First-principles data

| formula | symmetry | case | functional | remark | result | experiment |
|---|---|---|---|---|---|---|
| antimony triiodide | - | sheet | r2SCAN meta-GGA | - | average electron effective mass 0.47 mₑ | - |
| SnGeSi<sub>2</sub>O<sub>8</sub> | #71 | +2% [100] uniaxial strain, lateral dimensions fixed | PBE0@PBE | - | calculated smallest valence-to-conduction band gap at the same k-point 4.931 eV | - |
| HfWSe<sub>4</sub> | #7 | - | GGA-PBE | - | calculated band gap 0.00 eV | - |
| WAlN<sub>2</sub> | #156 | - | PET-OMAD-S (machine-learned potential) | - | wavenumber of the lowest-lying optical phonon at the Brillouin zone centre (negative if imaginary) 280.4 cm⁻¹ | - |
| silicon | - | - | HSEsol | - | calculated band gap 1.09 eV | band gap = 1.12 eV (cubic, 298 K) |
| SiO2 | P6222 | - | revPBE | - | ΔE relative to P41212 16.49 meV atom⁻¹ | - |
| KMgSb | #129 | -3% biaxial strain parallel to (110) | GGA-PBEsol | - | calculated smallest valence-to-conduction band gap at the same k-point 1.281 eV | - |
| pyrite cobalt disulfide | - | spin polarization neglected | r2SCAN meta-GGA | doubtful: it includes the strain energy of another functional's geometry | ΔE vs. the FM-initialized calculation 224.2 meV per Co atom | - |
| CdHgZn2S4 | P3m1 | at 6 GPa | HSE06@PBE | - | calculated band gap 1.78 eV | - |
| BaSc<sub>2</sub>TiO<sub>6</sub> | #155 | - | r2SCAN meta-GGA | - | average electron effective mass 1.13 mₑ | - |
| Mn<sub>3</sub>Fe<sub>3</sub>Sn<sub>2</sub> | #99 | - | GGA-PBEsol | - | lattice parameter a 3.773 Å; lattice parameter c 7.479 Å; density 8.886 g/cm³; avg. NN distance r<sub>NN</sub> 2.635 Å | - |
| Al<sub>2</sub>PAs | #8 | +1.6% biaxial strain parallel to (001) | PET-OMat-S (machine-learned potential) | - | mean atomic volume 22.7 Å^3/atom | - |